Calculated properties

Within r2SCAN+rVV10, the (40-1) surface plane of monoclinic PdS6Ta2 (C2/m, monoclinic) (outermost layer S, subsurface S, Ta, S and Pd) is found to have a tensile surface stress averaged over directions of 0.5 N/m.

The (112) surface plane of tetragonal Ga5RhU (P4/mmm, tetragonal) (outermost layer 2 Ga, subsurface URhGa) was studied in r2SCAN, where its surface energy equals 1.39 J/m².

As_Ge in monoclinic Ge7Si9 (Pm, monoclinic) (Wyckoff position 1b at (0.38, 0.5, 1.0), most favourable chemical potential limit for the defect) was studied in r2SCAN with HSE06 band edges (remark: further charges may be stable), where its formation energy with Fermi level at valence band top (charge +1) equals 0.04 eV and its formation energy with Fermi level at valence band top (charge 0) equals 1.00 eV.

V_N in monoclinic Ca3Ga2N4 (C2/c, monoclinic) (Wyckoff position 8f (0.12, 0.33, 0.02)) was studied in DD-RSH-CAM (remark: further charges may be stable), where its transition level above valence band (+3/+2) equals 0.47 eV, its transition level below conduction band (+3/+2) equals 3.07 eV, its transition level above valence band (+2/+1) equals 0.85 eV, its transition level below conduction band (+2/+1) equals 2.68 eV, its transition level above valence band (+1/-1) equals 2.94 eV and its transition level below conduction band (+1/-1) equals 0.59 eV.